Simulation summary

When trigonal S₄Se₄TaW₃ [No. 156] (-0.5% uniaxial strain along [1-100]) is calculated with PBE+D3(BJ), the DOS within ~0.4 eV of E_F is 0.196 states/eV per atom, the energy difference ΔE with respect to the unstrained lattice is 0.303 meV atom⁻¹ and the uniaxial stress σ (positive in tension) is -1.027 GPa.
When MnSiN2 [Pna21] (+3.6% biaxial strain in the (001) plane) is calculated with DFT-PBEsol, the magnetic moment per atom is 0.00 μB per atom.